Calculations on the U2SbN2 (11-20) surface (space group P-3m1) (3.8 Å film) with DFT-HSE06 (remark: doubtful) yield a calculated bandgap energy of 0.55 eV.